{"formula": "PdNiGe", "sg": "P21/m", "xc": "DFT-r2SCAN", "cell parameter a [Å]": 3.616, "unit cell dimension b [Å]": 3.607, "length of lattice vector c [Å]": 6.208, "density [g/cc]": 9.752, "average nearest-neighbor distance [Å]": 2.390, "mean Ge–neighbor distance (9 nearest neighbors) [Å]": 2.500, "experimental value": "PdNiGe (PbFCl type, P4/nmm): density 9.74 g/cm³ (X-ray density, X-ray diffraction)"}
{"formula": "La2Ir4ZnGe3", "sg": "P-4m2, tetragonal", "xc": "r²SCAN+SOC", "N(E) within ~0.4 eV of E_F [states/eV per atom]": 0.502}
{"formula": "α-Sr2VO4", "sg": "I4/mmm", "case": "Cl substituting for O (next to 1 V), 1 in 20", "xc": "HSE03", "total magnetization of the cell [μB]": 6, "maximum local spin moment [μB]": 1.045}
{"formula": "YZrBi", "sg": "I4/mmm, tetragonal", "xc": "DFT-r2SCAN", "N(E) within ~0.2 eV of E_F [states/eV per atom]": 0.974}
{"formula": "Mn2CoZn", "case": "(110) film, about 8 Å thick, with Ge for the outermost Zn", "xc": "HSE12s", "magnetic moment [μB/atom]": 2.5}
{"formula": "(1 0 0) ordered LaP0.8Sb0.2 surface", "sg": "C2/m, monoclinic", "case": "18.6-Å-thick slab", "xc": "r²SCAN+SOC", "workfunction [eV]": 2.8}
{"formula": "Ru2Ir", "sg": "P-3m1, trigonal", "xc": "DFT-PBEsol", "N(E) within ~0.2 eV of E_F [states/eV per atom]": 0.832}
{"formula": "Ti3Ni4Ge4", "sg": "Immm, orthorhombic", "xc": "MACE-MPA-0 (machine-learned potential)", "compression modulus [GPa]": 156}
{"formula": "Zn5HgSe4Te2", "sg": "P31m, trigonal", "xc": "DFT-PBEsol", "hole effective mass (harmonic mean over directions) [m0]": 0.179, "ΔH_mix relative to Hg3Se2Te (P31m) and Zn3Se2Te (P31m) [meV/atom]": 3.209}
{"formula": "(10-11) Ca5Pb3 surface", "sg": "P6_3/mcm, hexagonal", "case": "13.0-Å-thick slab", "xc": "vdW-DF3-opt2", "N(E) within ~0.2 eV of E_F [states/eV per atom]": 0.466}
{"formula": "TiV5Sb2", "sg": "P-4m2", "case": "neutral V-on-Ti antisite, 32-atom cell, from the pure elements", "xc": "r²SCAN+SOC", "remark": "doubtful: it includes the strain energy of another functional's geometry", "ΔE_f [eV]": 0.1}
{"formula": "(0 0 1) Ag2In surface", "sg": "Cmcm, orthorhombic", "case": "12.0-Å-thick slab", "xc": "DFT (LDA)", "N(E) within ~0.2 eV of E_F [states/eV per atom]": 0.295}
{"formula": "Nb2MoNi", "sg": "P4/mmm, tetragonal", "case": "vanadium at the Nb position, 1 in every 16 substituted", "xc": "DFT-PBEsol", "N(E) within ~0.4 eV of E_F [states/eV per atom]": 0.870}
{"formula": "(1 0 1) SrCu4Sn2 surface", "sg": "I4/mcm, tetragonal", "case": "14.0-Å-thick slab", "xc": "rev-vdW-DF2", "computed band gap [eV]": 0.0}
{"formula": "Al2SiTe", "sg": "I-42d, tetragonal", "xc": "PET-OMAD-S (machine-learned potential)", "softest optical mode frequency at q = 0 (negative if unstable) [cm-1]": 69.18}
{"formula": "Mo2Rh5Co", "sg": "Amm2, orthorhombic", "case": "neutral Mo antisite on the Rh site (Mo_Rh) (site 2 of 3), 32-atom host supercell", "xc": "DFT-PBEsol", "average outward breathing displacement of the defect's nearest neighbours [Å]": 0.001, "maximum host-atom displacement Δr_max [Å]": 0.016}
{"formula": "HfZrAg", "sg": "P4/nmm", "case": "neutral O interstitial, 24-atom cell, from the pure elements", "xc": "DFT-HSE06", "remark": "doubtful: it includes the strain energy of another functional's geometry", "ΔE_f [eV]": -5.7}
{"formula": "HfCo2B2", "sg": "I4/mmm", "case": "(100) surface, 5.1 Å film", "xc": "PBEsol+DMFT", "computed band gap [eV]": 0.0}
{"formula": "Y6CSe3S2", "sg": "C2/m", "case": "(100) surface, 9.5 Å film", "xc": "PET-MAD-S 1.6 (machine-learned potential)", "γ_surf [J m⁻²]": 1.3}
{"formula": "NbW3S5Se3", "sg": "P3m1, trigonal", "case": "neutral W-site vacancy (V_W) (site 3 of 3), relative to the pure elements, supercell of 36 atoms", "xc": "PET-OMat-S (machine-learned potential)", "remark": "doubtful: it includes the strain energy of another functional's geometry", "ΔE_f [eV]": 4.7}
{"formula": "RbLiWO4", "sg": "I-4, tetragonal", "xc": "DFT-HSE06", "computed smallest direct gap [eV]": 6.369}
{"formula": "Y3Pt2PdIn2Sn", "sg": "Amm2", "case": "(010) surface, 6.6 Å film", "xc": "optB88-vdW", "remark": "doubtful: it includes the strain energy of another functional's geometry", "γ_surf [J m⁻²]": 1.6}
{"formula": "Co3NiCu2", "sg": "Pm, monoclinic", "xc": "DFT-HSE06", "computed band gap [eV]": 0.0}
{"formula": "(1 1 0) AcSCl surface", "sg": "F-43m, cubic", "case": "22.1-Å-thick slab", "xc": "r²SCAN+rVV10", "computed band gap [eV]": 3.5}
{"formula": "IrCu3", "sg": "R-3m, rhombohedral", "xc": "MACE-MPA-0 (machine-learned potential)", "compression modulus [GPa]": 172}
{"formula": "CsRb2Ag3As2", "sg": "R-3m, rhombohedral", "xc": "PET-MAD-S 1.6+D3(BJ) (machine-learned potential)", "compression modulus [GPa]": 25}
{"formula": "(1 1 0) ordered InTe0.5S0.5 surface", "sg": "Pmn2_1, orthorhombic", "case": "6.3-Å-thick slab", "xc": "DFT-PBEsol", "electron affinity [eV]": 3.8}
{"formula": "Mn3PtN", "sg": "P-4m2, tetragonal", "case": "neutral Mn-site vacancy (V_Mn) (site 2 of 2), 40-atom host supercell", "xc": "DFT-HSE06", "total magnetization of the cell [μB]": 4.214, "maximum local spin moment [μB]": 3.511}
{"formula": "(11-20) InGa3PAs3 surface", "sg": "R3m, rhombohedral", "case": "10.1-Å-thick slab", "xc": "AM05", "electron affinity [eV]": 4.0}
{"formula": "HfPt4S4Se6", "sg": "C2/m, monoclinic", "xc": "DFT-r2SCAN", "remark": "doubtful: it includes the strain energy of another functional's geometry", "heat of formation [eV per atom]": -0.7}
{"formula": "NiPtBi2O8", "sg": "P2/m", "case": "Sb substituting for Bi, 1 in 4", "xc": "PBEsol+DMFT", "long-time d-shell moment in the paramagnet (maximum over sites) [μB]": 1.784, "max. d-shell μ_inst [μB]": 1.852}
{"formula": "PtSeTe", "sg": "P2_1/m, monoclinic", "case": "P at the Te position (P_Te), doped with 25% phosphorus", "xc": "DFT-PBEsol", "N(E) within ~0.4 eV of E_F [states/eV per atom]": 0.273}